Formula & System & Functional & Remark & Result \\
\hline
amorphous In-Ga-Zn oxide (In:Ga:Zn = 1:1:4) & metal atom (of those within 4 Å) whose 1s level changes most at an O vacancy (charge +2) & r²SCAN ΔSCF & not checked against measurements; a learned potential made the glass; without the cell's charged background, about 0.2 eV higher per unit of positive charge; some sites include a lasting rearrangement of the glass & average In 3d binding energy shift for 4 sites occupied by In, with respect to the In average in the defect-free film 0.35 eV; lowest In 3d chemical shift from the mean indium binding energy in the defect-free film (4 sites where the atom is indium) 0.23 eV; In 3d core-level binding energy shift relative to the In average in the defect-free film (maximum over 4 sites where the atom is In) 0.47 eV; average Zn 2p binding energy shift for 11 sites occupied by Zn, with respect to the Zn average in the defect-free film 0.70 eV; lowest Zn 2p chemical shift from the mean zinc binding energy in the defect-free film (11 sites where the atom is zinc) -0.13 eV; Zn 2p core-level binding energy shift relative to the Zn average in the defect-free film (maximum over 11 sites where the atom is Zn) 1.13 eV \\
a-InGaZnO4 (cooling rate 270 K/ps) & In atom (neighbours O at 2.04, 2.08, 2.08 and 2.09 Å; nearest metal In at 3.12 Å; 2.55 Å from the defect) at interstitial H (charge +1; as a hydroxyl; nearest metals Zn at 2.4 Å, In at 2.6 Å, Ga at 2.6 Å, In at 2.8 Å and In at 2.9 Å) & r²SCAN ΔSCF & not checked against measurements; a learned potential made the glass; without the cell's charged background, about 0.2 eV higher per unit of positive charge & In 3d binding energy relative to the average for indium in the defect-free film 0.48 eV \\
amorphous InGaZnO_x (In/Ga/Zn molar ratio 10/1/1) & metal with a share of the trapped electrons at an O vacancy holding one H (charge -1; with two electrons trapped on metals) & r²SCAN ΔSCF & not checked against measurements; a learned potential made the glass; without the cell's charged background, about 0.2 eV higher per unit of positive charge; most sites may ionize in a larger cell; some sites include a lasting rearrangement of the glass; most sites are probably less stable than at charge +1 & average In 3d binding energy shift for 11 sites occupied by In, with respect to the In average in the defect-free film -0.41 eV; lowest In 3d chemical shift from the mean indium binding energy in the defect-free film (11 sites where the atom is indium) -1.03 eV; In 3d core-level binding energy shift relative to the In average in the defect-free film (maximum over 11 sites where the atom is In) -0.03 eV; avg. ΔBE(In 3d) (3 sites bonded to 3 O, vs. mean In BE of the defect-free film) -0.44 eV; avg. ΔBE(In 3d) (6 sites bonded to 4 O, vs. mean In BE of the defect-free film) -0.49 eV \\
amorphous InGaZnO_x (In/Ga/Zn molar ratio 3/1/2) & In atom (neighbours O at 2.05, 2.22, 2.33, 2.44 and 2.63 Å; H at 1.70 Å; nearest metal Zn at 3.05 Å; 1.7 Å from the defect) at interstitial H (charge -1; as H on metal; nearest metals In at 1.7 Å, Ga at 1.9 Å, Zn at 2.9 Å, Ga at 3.0 Å and Ga at 3.2 Å) & r²SCAN ΔSCF & not checked against measurements; a learned potential made the glass; usually not the lowest form at this charge; without the cell's charged background, about 0.2 eV higher per unit of positive charge & In 3d binding energy relative to the average for indium in the defect-free film 0.19 eV \\
In2O3 (amorphous) & In atom (with a share of the trapped electrons; neighbours O at 2.12, 2.17, 2.20 and 2.26 Å; nearest metal In at 3.04 Å; 4.05 Å from the defect) at interstitial H (charge -1; as a hydroxyl; nearest metals In at 2.6 Å, In at 2.7 Å, In at 2.8 Å, In at 2.9 Å and In at 2.9 Å) & r²SCAN ΔSCF & not checked against measurements; a learned potential made the glass; it may ionize in a larger cell; metals trap two of the electrons, and in HSE06 such forms are almost never as stable as charge +1; includes a lasting rearrangement of the glass; without the cell's charged background, about 0.2 eV higher per unit of positive charge & In 3d binding energy relative to the average for indium in the defect-free film -0.50 eV \\
amorphous InGaZnO_x (In/Ga/Zn molar ratio 2/1/2) & In atom (neighbours O at 2.10, 2.19, 2.22, 2.27 and 2.28 Å; H at 1.89 Å; nearest metal In at 3.24 Å; 1.89 Å from the defect) at an O vacancy holding two H (charge 0; as two H on metals; the missing O was bonded to 2 In and 2 Zn; nearest metals In at 2.2 Å, In at 2.2 Å, Zn at 2.6 Å, Zn at 3.1 Å and In at 3.7 Å) & r²SCAN ΔSCF & not checked against measurements; a learned potential made the glass & In 3d binding energy relative to the average for indium in the defect-free film -0.08 eV \\
amorphous InGaZnO_x (In/Ga/Zn molar ratio 4/2/3) & In atom (neighbours O at 2.15, 2.16, 2.16, 2.28 and 2.35 Å; H at 1.93 Å; nearest metal Ga at 3.14 Å; 1.93 Å from the defect) at an O vacancy holding two H (charge +2; as one H on metal and a hydroxyl; the missing O was bonded to 4 In; nearest metals In at 2.1 Å, In at 2.3 Å, In at 2.6 Å, In at 2.6 Å and In at 3.3 Å) & LAK ΔSCF on r²SCAN geometries & not checked against measurements; a learned potential made the glass; without the cell's charged background, about 0.2 eV higher per unit of positive charge & In 3d binding energy relative to the average for indium in the defect-free film 0.22 eV \\
amorphous InGaZnO_x (In/Ga/Zn molar ratio 2/1/1) & In atom (with a share of the trapped electrons; neighbours O at 2.18, 2.26, 2.35 and 2.46 Å; nearest metal Zn at 2.60 Å; 4.01 Å from the defect) at interstitial H (charge -1; as a hydroxyl; nearest metals In at 2.5 Å, Zn at 2.5 Å, In at 2.6 Å, In at 2.6 Å and Zn at 2.7 Å) & HSE06 ΔSCF on r²SCAN geometries & not checked against measurements; a learned potential made the glass; metals trap two of the electrons, and in HSE06 such forms are almost never as stable as charge +1; without the cell's charged background, about 0.2 eV higher per unit of positive charge & In 3d binding energy relative to the average for indium in the defect-free film -0.33 eV \\
amorphous InGaZnO_x (In/Ga/Zn molar ratio 3/1/1) & In atom (with a share of the trapped electrons; neighbours O at 2.11, 2.16, 2.26 and 2.28 Å; nearest metal In at 2.72 Å; 4.43 Å from the defect) at interstitial H (charge -1; as a hydroxyl; nearest metals Ga at 2.3 Å, In at 2.5 Å, In at 2.5 Å, In at 2.8 Å and Ga at 2.9 Å) & LAK ΔSCF on r²SCAN geometries & not checked against measurements; a learned potential made the glass; it may ionize in a larger cell; metals trap two of the electrons, and in HSE06 such forms are almost never as stable as charge +1; includes a lasting rearrangement of the glass; without the cell's charged background, about 0.2 eV higher per unit of positive charge & In 3d binding energy relative to the average for indium in the defect-free film -0.45 eV \\
amorphous InGaZnO_x (In/Ga/Zn molar ratio 5/1/3) & In atom (neighbours O at 2.11, 2.12, 2.13, 2.15 and 2.29 Å; nearest metal In at 3.18 Å), defect-free, quenched sample 4 & LAK ΔSCF on r²SCAN geometries & not checked against measurements; a learned potential made the glass & In 3d binding energy relative to the average for indium in the defect-free film 0.41 eV \\
amorphous In-Ga-Zn oxide (In:Ga:Zn = 4:1:1) & In atom (neighbours O at 2.03, 2.04, 2.22 and 2.60 Å; H at 1.80 Å; nearest metal In at 3.32 Å; 1.8 Å from the defect) at an O vacancy holding one H (charge +1; as H on metal; the missing O was bonded to 4 In; nearest metals In at 2.0 Å, In at 2.1 Å, In at 2.2 Å, In at 2.8 Å and In at 3.7 Å) & r²SCAN ΔSCF & not checked against measurements; a learned potential made the glass; without the cell's charged background, about 0.2 eV higher per unit of positive charge & In 3d binding energy relative to the average for indium in the defect-free film 0.27 eV \\
amorphous InGaZnO_x (In/Ga/Zn molar ratio 2/3/1) & In atom (with a share of the trapped electrons; neighbours O at 2.19, 2.21, 2.22 and 2.33 Å; nearest metal In at 3.25 Å; 2.2 Å from the defect) at an O vacancy (charge 0; the missing O was bonded to 2 In and 1 Ga; nearest metals In at 2.2 Å, In at 2.3 Å, Ga at 2.9 Å, In at 3.0 Å and Zn at 3.4 Å) & LAK ΔSCF on r²SCAN geometries & not checked against measurements; a learned potential made the glass; it may ionize in a larger cell & In 3d binding energy relative to the average for indium in the defect-free film -1.16 eV \\